Simulation summary

MACE-MPA-0 (machine-learned potential) gives Al3Ni4 in I4/mmm an atomic volume of 12.2 Å³/atom.
DFT-PBEsol predicts that Au3GeS4 in Pmn2_1 has an atomic volume of 20.8 Å³/atom.
rVV10 gives C18H10Cl2O2Se2 in P-1 (external pressure of 2 GPa) an atomic volume of 10.3 Å³/atom.
DFT-PBEsol predicts that RaMgSbH in P3m1 has an atomic volume of 26.1 Å³/atom.